DFT results

LaCo$_{4}$B (P6/mmm, No. 191)
functional: r²SCAN
near-Fermi-level density of states (DOS, window half-width ≈ 0.4 eV): 0.889 states/eV per atom
spin polarization near E$_{F}$: -59.06 %
maximum site-projected spin moment: 1.965 μB

MgZnGa6 (P4/mmm), Sn substituting for Ga (next to 8 Ga, 2 Mg and 2 Zn), 1 in 24
functional: GGA-PBEsol
near-Fermi-level density of states (DOS, window half-width ≈ 0.4 eV): 0.350 states/eV per atom

Ta$_{2}$W$_{2}$MoN$_{5}$ (P$\bar{6}$m2, No. 187), neutral Mo monovacancy (VMo), 40 atoms per supercell
functional: OFR2
near-Fermi-level density of states (DOS, window half-width ≈ 0.4 eV): 0.329 states/eV per atom

Ta$_{4}$MoSe$_{10}$ (Cm, No. 8), neutral Se monovacancy (VSe) (site 1 of 10), 45 atoms per supercell
functional: HSE06+D3(BJ)
near-Fermi-level density of states (DOS, window half-width ≈ 0.4 eV): 0.399 states/eV per atom

NbFePd14 (P4/mmm)
functional: r²SCAN+rVV10
near-Fermi-level density of states (DOS, window half-width ≈ 0.4 eV): 0.911 states/eV per atom
spin polarization near E$_{F}$: -12.67 %
maximum site-projected spin moment: 3.599 μB

Hf3Ta2Ga3 (P63/mcm)
functional: HSE06
near-Fermi-level density of states (DOS, window half-width ≈ 0.4 eV): 0.360 states/eV per atom

Ba4SrIn6 (P-6m2), neutral In vacancy (5-fold site), 33-atom cell
functional: GGA-PBEsol
near-Fermi-level density of states (DOS, window half-width ≈ 0.4 eV): 0.661 states/eV per atom

IrSn$_{2}$ (Fm$\bar{3}$m, No. 225), vanadium substitutional on Sn, 1 of 16 replaced
functional: HSE06
near-Fermi-level density of states (DOS, window half-width ≈ 0.4 eV): 0.329 states/eV per atom